formula, case, functional, remark, result
bare W(110), "MoF6 adsorbed on a full inhibitor layer of aniline (bound by aniline → C6H6N* + ½ H2; 2.7 per nm²), less one molecule per cell,, 1.48 nm² cell", rev-vdW-DF2//r²SCAN+rVV10, not checked against measurements, molecular adsorption energy (negative if bound) -4.02 eV
"amorphous SiO2 with 4.1 OH per nm², carrying the product of O-H* + Ru(acac)2(CO)2 → O-Ru(acac)(CO)2* + Hacac", "H2 adsorbed, 1.45 nm² supercell", transition-state theory on rev-vdW-DF2//r²SCAN+rVV10, not checked against measurements; one patch of a glass that a learned potential made; the precursor's own reaction is doubtful; the slab has a lower form, Arrhenius activation energy of molecular desorption (250 °C) 0.56 eV; log10 of the rate constant of molecular desorption in s⁻¹ (150 °C) 8.8; log10 of the rate constant of molecular desorption in s⁻¹ (250 °C) 10.1; log10 of the rate constant of molecular desorption in s⁻¹ (350 °C) 11.0; log10 of the rate constant of molecular desorption in s⁻¹ (450 °C) 11.6
"hydroxylated m-HfO2(-111) (2.3 terminal OH/nm², 2.3 bridging OH/nm²)", "HfCl4 adsorbed on a full inhibitor layer of aniline (bound by aniline + OH* → C6H6N* + H2O; 4.6 per nm²), less one molecule per cell,, 1.31 nm² supercell", transition-state theory on optB88-vdW//r²SCAN+rVV10, not checked against measurements; with estimated vibrations, Arrhenius activation energy of molecular desorption (250 °C) 0.67 eV; log10 of the rate constant of molecular desorption in s⁻¹ (150 °C) 10.5; log10 of the rate constant of molecular desorption in s⁻¹ (250 °C) 12.0; log10 of the rate constant of molecular desorption in s⁻¹ (350 °C) 13.0
bare TiN(100) surface, "reaction [C7H6O]* + Ru(tmm)(CO)3 → [C7H6O]Ru(tmm)(CO)2* + CO (Ru(tmm)(CO)3 = tricarbonyl(trimethylenemethane)ruthenium) at a full inhibitor layer of benzaldehyde (bound by benzaldehyde → benzaldehyde*; 2.2 per nm²), 1.78 nm² supercell", optB88-vdW//r²SCAN+rVV10, not checked against measurements; other bonds change too, reaction energy (from the separated reactants to the separated products) 0.69 eV